We ran rev-vdW-DF2 on Hf(NH)Br3 adsorbed on Hf/N-terminated HfN(100) and found that its N-H bond length within the adsorbate is 1.02 Å.

We ran RPBE//r2SCAN+rVV10 on the reaction O-SiH2Me* + NH3 → O-SiHMe(NH2)* + H2 (co-reactant's ligand exchange; following O-H* + SiH3Me → O-SiH2Me* + H2; the grafted Si is bonded to one O of the surface) on hydroxylated α-cristobalite SiO2(101) (single silanols, 4.9 OH/nm²) (periodic cell with a 1.63 nm² cross section) (remark: not checked against measurements) and found that its adsorption energy before reaction (negative if bound) is -0.38 eV, its reaction energy (from the separated reactants to the separated products) is -0.60 eV, its reaction energy (from the separated reactants to the adsorbed products, before desorption) is -0.59 eV and its desorption energy of the gaseous product is -0.01 eV.

When the reaction O-H* + PCl3 → O-PCl2* + HCl (first ligand exchange) on hydroxylated α-Al2O3(0001), with 15.3 bridging OH per nm² (1.37 nm² cell) is calculated with transition-state theory on RPBE//r2SCAN+rVV10 (remark: r2SCAN+rVV10 missed its lab check on barriers), the log10 of the rate of crossing the barrier in s⁻¹ (from the gas at 1 Torr, per free site, 100 °C) is -13.9, the log10 of the rate of crossing the barrier in s⁻¹ (from the gas at 1 Torr, per free site, 200 °C) is -10.6, the log10 of the rate of crossing the barrier in s⁻¹ (from the gas at 1 Torr, per free site, 300 °C) is -8.5 and the log10 of the rate of crossing the barrier in s⁻¹ (from the gas at 1 Torr, per free site, 400 °C) is -6.9.

When the reaction N-H* + Ta(NtBu)(NEtMe)3 → N-Ta(NtBu)(NEtMe)2* + HNEtMe (first ligand exchange) on θ-TaN(0001) terminated by a full layer of NH at the sites of the next N layer (0.89 nm² slab cell) is calculated with r2SCAN+rVV10 (remark: not checked against measurements; its electronic state is in doubt), the adsorption energy before reaction (negative if bound) is -1.42 eV, the reaction energy (from the separated reactants to the separated products) is -0.48 eV, the reaction energy (from the separated reactants to the separated products, at the best site found) is -1.46 eV and the reaction energy (from the separated reactants to the adsorbed products, before desorption) is -0.41 eV.

We ran ωB97M-V//r2SCAN+rVV10 on NH2 adsorbed on hydroxylated tetragonal SrTiO3(001), SrO-ended, with 3.3 OH that bridge two Sr and 3.3 lattice OH per nm² (coverage 0.83 per nm², intact) (remark: not checked against measurements; the real surface's reconstruction is left out; the surface is metastable, as it has a lower form) and found that its adsorption energy (negative if bound) is -0.62 eV.

We ran HSE06+D3(BJ)//r2SCAN+rVV10 on a 4-atom Mg nanocluster on the CH3-capped Si(111) surface, one CH3 per top Si atom (prior to any reaction with the substrate) (remark: the same calculation in r2SCAN+rVV10 missed its lab check) and found that its energy of the heaped or upright form less the flat-lying form is -0.30 eV.

When the recoil ejection of H from the surface of monoclinic-phase HfO2 (-111), bare, then loaded with HBr at 0.8 per square nanometre (hydrogen at a depth of 0.39 Å from the slab's highest atom, attached through 1 H–O bond, recoiling perpendicularly outward, 0 K, 1.31 nm² cell) is calculated with r2SCAN molecular dynamics (remark: not checked against measurements), the threshold recoil energy is 5.56 eV and the ratio of the threshold recoil energy to the frozen-atom removal energy is 1.07.

When CH3CH(CH2)NCHCNC(CH3)CH3 adsorbed on the Co/Si-terminated CoSi2(110) surface is calculated with r2SCAN+rVV10//rev-vdW-DF2 (remark: the same calculation in rev-vdW-DF2 missed its lab check), the formation energy (against CH4(g), NH3(g) and H2(g)) is 7.56 eV.